DFT-PBEsol predicts that AlCoMnTa (F$\bar{4}$3m) has a lowest optical phonon frequency at Γ (imaginary shown as negative) of 205.0 cm⁻¹.
DFT-HSE06 predicts that Mo$_{3}$HfN$_{2}$ (P4mm) has a lowest optical phonon frequency at Γ (imaginary shown as negative) of 120.3 cm⁻¹.
EAM (force field) predicts that Pt$_{8}$Fe$_{3}$ (C2/m) has a lowest optical phonon frequency at Γ (imaginary shown as negative) of 55.42 cm⁻¹.
PET-OMAD-S (machine-learned potential) predicts that Cd2SnHg3Te6 (Cm) has a lowest optical phonon frequency at Γ (imaginary shown as negative) of 28.83 cm⁻¹.
DFT-PBEsol gives In$_{2}$Cu$_{2}$Mg$_{3}$ (R$\bar{3}$m) a lowest optical phonon frequency at Γ (imaginary shown as negative) of 57.67 cm⁻¹.
vdW-DF gives CH$_{4}$ (I$\bar{4}$3m) a lowest optical phonon frequency at Γ (imaginary shown as negative) of 165.2 cm⁻¹.
PET-OMat-S (machine-learned potential) predicts that VZr$_{4}$Ge$_{3}$ (I4/mcm) has a lowest optical phonon frequency at Γ (imaginary shown as negative) of 80.52 cm⁻¹.
PET-OMat-S (machine-learned potential) gives ZnNiBa$_{6}$ (P$\bar{3}$1c) a lowest optical phonon frequency at Γ (imaginary shown as negative) of 20.88 cm⁻¹.
vdW-DF2 gives CSe2 (Pa-3) (at 6 GPa) a lowest optical phonon frequency at Γ (imaginary shown as negative) of 40.10 cm⁻¹.
PET-OMAD-S+D3(BJ) (machine-learned potential) predicts that InYS$_{3}$ (Cmc2$_{1}$) has a lowest optical phonon frequency at Γ (imaginary shown as negative) of 31.52 cm⁻¹.
PET-OMAD-S (machine-learned potential) predicts that ZnCN$_{2}$ (R$\bar{3}$m) has a lowest optical phonon frequency at Γ (imaginary shown as negative) of 176.9 cm⁻¹.
DFT-HSE06 gives AlGaInSb$_{3}$ (Cm) (-3% strain applied along the [001] axis) a lowest optical phonon frequency at Γ (imaginary shown as negative) of 52.19 cm⁻¹.